| crystal | symmetry | case | method | remark | result |
|---|---|---|---|---|---|
| orthorhombic HfZrO4 | #65 | Cr(Hf), μi = μi(pure element) for every species | rev-vdW-DF2 with HSE06 band edges | not checked against measurements | defect formation energy E^f for a mid-gap Fermi level 5.09 eV; lowest-formation-energy charge state at midgap -1 e |
| zinc blende SiC | - | Cu(i), μi = μi(pure element) for every species | rev-vdW-DF2 with HSE06 band edges | a lower state may be missing; not checked against measurements | defect formation energy E^f for a mid-gap Fermi level 4.32 eV; lowest-formation-energy charge state at midgap 1 e |
| rhombohedral ZnInGaO4 | #160 | Sn(Ga), μi = μi(pure element) for every species | HSE06 | not checked against measurements | defect formation energy E^f for a mid-gap Fermi level 0.60 eV; lowest-formation-energy charge state at midgap 1 e; formation energy at the VBM for charge state +1 -0.92 eV |